DFT results

diffusion of the pair of substitutional Sb and a vacancy on Si sites along the (101) twin boundary in C54 TiSi2, with a the shortest axis and c the longest by RPBE (remark: not checked against measurements) => migration barrier (along [010]) 1.84 eV, migration barrier (along [-101]) 1.53 eV, migration barrier in the easiest direction minus the bulk's 0.63 eV, migration barrier in the easiest direction minus the bulk's, plus the segregation energy -0.39 eV
the reaction Ru(dmbd)(CO)3* → Ru(CH3C(CH2)C(CH2)CH2)(CO)3* + H* on Al-terminated RuAl(100) precovered with 1.2 dmbd per nm², 1.61 nm² cell, dmbd: 2,3-dimethylbutadiene by harmonic transition-state theory on RPBE//rev-vdW-DF2 (remark: the barrier may be far too high, as the path may not begin at the reactant's lowest pose; any barrier to entering the layer is left out; may be too fast, as any rise to the separated fragments isn't counted) => log10 of the reaction probability per collision from the gas (300 °C, if the layer doesn't block it) -24.4
amorphous InGaZnO_x (In/Ga/Zn molar ratio 2/1/3), Zn atom (neighbours O at 1.93, 1.93, 1.95 and 2.07 Å; nearest metal Zn at 2.71 Å; 2.78 Å from the defect) at interstitial H (charge +1; as a hydroxyl; nearest metals In at 2.7 Å, In at 2.8 Å, Zn at 2.8 Å, Zn at 2.8 Å and Ga at 3.1 Å) by LAK ΔSCF on r2SCAN geometries (remark: not checked against measurements; a learned potential made the glass; includes a lasting rearrangement of the glass; without the cell's charged background, about 0.2 eV higher per unit of positive charge) => core-level Zn 2p binding-energy shift (relative to its element's mean in the defect-free film) 0.03 eV
B interstitial in a-Ru46W28N26, relaxed from the largest voids, mean over sites by RPBE on r2SCAN geometries (remark: not checked against measurements; a learned potential made the glass) => solution energy (against bulk B) -0.58 eV
zinc-blende GaP (F-43m), Ga on P's site, charge -1, spin 1/2, about Cs symmetry, nucleus: P with 4 Ga at 2.36 to 2.37 Å, 3.9 Å from the atom with the most spin, mean of 2 alike by PBEsol on HSE06 geometries (remark: the isotropic part lacks core polarization; in a test radical the isotropic part was over 25% off the all-electron value) => isotropic ³¹P hyperfine coupling a 56.2 MHz, axial ³¹P hyperfine coupling b (A∥ = a + 2b) 18.5 MHz
bare Cu2O(111), reaction ZnEt2 → ZnEt* + Et* (dissociative adsorption), 1.24 nm² cell by r2SCAN+rVV10 (remark: the reference surface relaxed to a lower form) => Zn-O distance at the transition state (a bond that the reaction forms) 2.08 Å, C-Cu distance at the transition state (a bond that the reaction forms) 2.00 Å, Zn-C distance at the transition state (a bond that the reaction breaks) 2.15 Å, lower bound on the transition state's imaginary frequency 464 cm-1
a Si vacancy near the interface of Al2O3 on Si(001), 0.4 Å into the Si from interface 2, the lower (001) face of Si against Al2O3, at a site bonded to 2 O + 2 Si, Fermi level at the VBM of Si, against Si by r2SCAN (remark: one site in one model; includes a wider rearrangement of the stack; not converged with the cell's size; not checked against measurements) => formation energy (charge 0) 3.07 eV, formation energy (charge -1) 3.28 eV
amorphous In-Ga-Zn oxide (In:Ga:Zn = 5:1:6), O atom (neighbours Zn at 1.90 Å (which has 3 O), Zn at 1.91 Å (3 O), Zn at 1.98 Å (5 O), In at 2.23 Å (5 O); 3.08 Å from the defect) at an O vacancy (charge +2; the missing O was bonded to 4 Zn; nearest metals Zn at 2.5 Å, Zn at 2.6 Å, Zn at 2.6 Å, Zn at 2.9 Å and Zn at 3.0 Å), 1 eV broadening, energy scale calibrated to ZnO's measured peak by r2SCAN with half a core hole (remark: not checked against measurements; a learned potential made the glass) => peak cross-section of the O K-edge absorption (1st of 4 peaks) 0.92 Mb, peak cross-section of the O K-edge absorption (2nd of 4 peaks) 0.96 Mb, peak cross-section of the O K-edge absorption (3rd of 4 peaks) 0.85 Mb, peak cross-section of the O K-edge absorption (4th of 4 peaks) 0.62 Mb
in-plane P diffusion at the Cu(111)/TiN(111) coincidence interface (N-terminated TiN), matched at 4:3 surface cells, rotated by 30°, TiN strained by -2.4% and -2.4% by PBEsol (remark: the same calculation in r2SCAN missed its lab check; an idealized interface) => segregation energy from its most stable site in bulk Cu (negative if bound) -0.35 eV
the reaction Ir(MeCp)(chd)* → Ir(MeCp)* + chd* on Ir(111) precovered with 5.6 NH per nm², 1.61 nm² cell, chd: 1,3-cyclohexadiene by rev-vdW-DF2 (remark: this method missed its lab check on clean surfaces' barriers; the layer has a lower arrangement that the search missed; the search may have missed a lower arrangement of the layer; a lower path, on which other bonds change too, may exist; the clean surface's value is doubtful; DFT didn't follow the whole path; it binds differently on the clean surface) => energy of the transition state less that on the clean surface, both relative to the gas 0.70 eV
α-cristobalite SiO2(101) with 4.9 NH2 per 100 Å², etch step (*O)3Si(NH2) + HF(g) → (*O)2SiF(NH2) + *OH (HF breaking the Si-O back bond, with a neighbouring group of the surface as the proton's relay), 1.63 nm² cell by HSE06-D3(BJ)//r2SCAN+rVV10 (remark: r2SCAN+rVV10 missed its lab check on barriers; the surface is metastable, as it has a lower form) => activation barrier (from the adsorbed state) 1.47 eV, transition-state energy (relative to the separated reactants) 0.78 eV, reverse barrier 0.94 eV
otherwise clean (110)-oriented InP surface, reaction AsH3(g) + Cl* → AsH2* + HCl(g) (exchange with a surface group; the molecule's H atom bonds to the surface group's Cl atom, and the rest of the molecule stays on the surface) at a surface In atom, a neighbouring P bears H, 1.47 nm² cell by ωB97M-V//r2SCAN+rVV10 (remark: not checked against measurements; the barrier may be largely the molecule's release from another site; the saddle may be that of another motion) => activation barrier (from the adsorbed state) 1.28 eV, transition-state energy (relative to the separated reactants) 0.39 eV, reverse barrier (from the adsorbed products) 0.02 eV, overall barrier (largest rise from any state to a later one, desorption included) 1.71 eV
gaseous Ti(OMe)3(SMe2), name: (dimethyl sulfide)trimethoxotitanium by ωB97M-V//ωB97X-D3(BJ) (remark: not checked against measurements) => adiabatic ionization energy 5.11 eV
4H-SiC(000-1), with one H on each top C atom, etch step (*Si)3CH + OH(g) → (*Si)3C• + H2O(g) (OH• taking H), 0.98 nm² cell by HSE06-D3(BJ)//r2SCAN+rVV10 with a ωB97M-V cluster correction (remark: not checked against measurements; on the hexagonally stacked one of this polytype's two terraces) => reaction energy (from the separated reactants to the separated products) -0.78 eV, reaction energy (from the separated reactants to the adsorbed products, before desorption) -1.06 eV, desorption energy of the gaseous product 0.28 eV
TeO2 with an amorphous structure, reaction Te-O + NH3 → Te-NH2 + H-O of one molecule with one Te-O bond, at one 2.03 Å bond picked as typical, with the attacked Te bonded to 4 O, and the leaving O to 2 Te at an angle of 123° to the bond by rev-vdW-DF2 on r2SCAN+rVV10 geometries (remark: barely checked against measurements; a learned potential made the glass; other bonds change too; probably about 0.2 eV too low, to judge by coupled cluster on molecules; includes the molecule's move from another atom, where it may react more easily; the attacked bond doesn't fully break) => activation barrier (from the molecule's lowest state beside the bond) 2.21 eV
beryllium at the [1-10] tilt Σ3 (111) symmetric coincidence-site-lattice grain boundary in BCC Mo, one solute atom per 0.69 nm² by r2SCAN (remark: not checked against measurements) => free-surface segregation energy from a substitutional site in bulk Mo (negative if bound) (solute at its most stable site on either fracture surface) -1.02 eV
monoanion [Co(C6H6NO6)(H2O)2]⁻ in water solution, distorted octahedral, quartet, ligand bound by 1 amine N and 3 carboxyl O; ligand, in any protonation state: nitrilotriacetate by B3LYP-D4/C-PCM with no outer waters => highest harmonic wavenumber 3841 cm-1
atomic I adsorbed on Co/Si-terminated CoSi2(110) by optB88-vdW//rev-vdW-DF2 (remark: the same calculation in rev-vdW-DF2 missed its lab check) => adsorption energy (negative if bound) -2.58 eV, formation energy (against HI(g) and H2(g)) -1.51 eV
hafnium zirconium oxide (HfZrO4) (Pc, monoclinic), Ti–F defect pair (TiHf–FO), an ordered alloy, in its lowest form at each charge by HSE06 (remark: not checked against measurements) => relaxation volume (charge -1, Fermi level at the valence band top) 2.5 Å³, relaxation volume (charge -1, Fermi level at the conduction band bottom) 0.7 Å³
amorphous In-Zn-O with In:Zn = 1:1, O atom (bonded to 1 In and 2 Zn at 1.94 to 2.04 Å), defect-free, quenched sample 7 by LAK on r2SCAN geometries (remark: such values missed their lab check; a learned potential made the glass) => quadrupole coupling C_Q of ¹⁷O 4.46 MHz
cubic osmium silicide (OsSi) (Pm-3m, cubic), Os randomly substituted for Si, 6.1 per 100 lattice sites, or 12% of the Si sites, begun with parallel moments by PBEsol (remark: relaxed without spin) => density of states at the Fermi level 0.32 states/(eV atom)
ZrO2(-111) (monoclinic, hydroxylated, 4.5 bridging OH/nm²), band of the O-H stretch of OH bonded to Hf and two Zr (one mode per cell) at the reacting site before the step O-H* + O-HfCl3* → (O)2HfCl2* + HCl (earlier: HfCl4 binds at O-H and loses Cl as HCl), 1.3 nm² cell by rev-vdW-DF2 (remark: such values missed their lab check in r2SCAN+rVV10) => harmonic wavenumber 3596 cm-1
aluminum nitride (AlN), S–C defect pair (SN–CN), in its lowest form at each charge by HSE06 (remark: the pair may not be bound; not checked against measurements) => relaxation volume (charge +2, Fermi level at the valence band top) 13.7 Å³, relaxation volume (charge +2, Fermi level at the conduction band bottom) 27.7 Å³, slope of the formation energy with tensile biaxial strain in the (001) plane (charge +2, Fermi level at the valence band top) -201 meV/%, slope of the formation energy with tensile strain under uniaxial stress along [100] (charge +2, Fermi level at the valence band top, minimum over orientations) -93 meV/%, slope of the formation energy with tensile strain under uniaxial stress along [100] (charge +2, Fermi level at the valence band top, maximum over orientations) -61 meV/%
hydroxylated m-HfO2(-111) surface (OH coverage: 2.3 nm⁻² terminal, 2.3 nm⁻² bridging), those unreacted O-H bonds that were held in place (3 per cell) around the step O-H* + O-HfCl3* → (O)2HfCl2* + HCl (earlier: HfCl4 binds at O-H and loses Cl as HCl), 1.3 nm² cell by finite-field PBEsol (remark: not checked against measurements; the product may have lower forms; each bond is taken as a local mode) => summed infrared intensity of their stretches (after the step, field normal to the surface) 50 km/mol